Calculated properties

Within r2SCAN on r2SCAN+rVV10 geometries, a surface Al atom (bonded to 9 Al, and to Cl of the adsorbate; 0.2 Å above the adsorbate-free surface's top heavy atom) beside the adsorbed product of the step SiH2Cl* → SiH2* + Cl* (earlier: SiH2Cl2 dissociates at its bond to Cl) on bare Al(111) (coverage 0.91 per nm²) (remark: the product may have lower forms) is found to have a ground-state partial charge on Al from Bader analysis of 0.75 e and a Bader atomic charge q(Al) in the core-hole final state, hole charge counted of -0.47 e.